Calculated properties

At the MACE-MPA-0 (machine-learned potential) level, a (110)-oriented Ge$_3$Si surface (P2$_1$/m) (d$_{slab}$ = 10.1 Å, hydrogen termination) shows a surface energy γ relative to the bulk crystal and gas-phase H$_2$ of 0.320 J/m².
At the optB88-vdW level, a thin film exposing the (010) face of Nb$_5$Ni (~13 Å thick ({110} of the parent cubic lattice)) shows a WF of 4.31 eV.